1. KCaI2Br (P1): MS-PBEl mixing energy relative to KCaBr3 and KCaI3 in the R-3 structure 6.556 meV/atom
2. K2Ca2I5Br (P1): r2SCAN+rVV10 mixing energy relative to KCaBr3 and KCaI3 in the R-3 structure 3.361 meV/atom